Calculated properties

r2SCAN+rVV10 gives InBiBa₂Se₅ (No. 36) an rms vibrational amplitude of In in the a direction at 298 K of 0.102 Å, a u_rms(In) along b at 298 K of 0.120 Å, an rms vibrational amplitude of indium in the c direction at 298 K of 0.113 Å, an rms vibrational amplitude of Se in the a direction at 298 K of 0.104 Å, a u_rms(Se) along b at 298 K of 0.114 Å and an rms vibrational amplitude of selenium in the c direction at 298 K of 0.111 Å.

r2SCAN meta-GGA predicts that amorphous Zr₅₄Ta₄₆ alloy (remark: a learned potential made the glass) has a Young modulus of 70.865 GPa.

r2SCAN with HSE06 band edges predicts that Zr on La's site in La2Zr2O7 (Fd-3m) (in the growth that favours it most) (remark: further charges may be stable) has a formation energy for EF in the middle of the band gap of -0.65 eV.

r2SCAN+SOC gives Ga₂SrBa₂As₄ (No. 12) (remark: The undoped crystal's own electrons and holes change the coefficient by 10 μV/K or more up to 10¹⁸ per cm³ at 300 K, up to 10¹⁹ at 600 K and up to 10²⁰ at 900 K, and the second set's often at heavier doping and lower temperature too. Those values hang on the gap, and on giving electrons and holes the same relaxation time. r2SCAN usually makes a gap too narrow. HSE06 gives these bands a gap of 0.44 eV) a thermoelectric power of the undoped crystal at room temperature of -149 uV/K.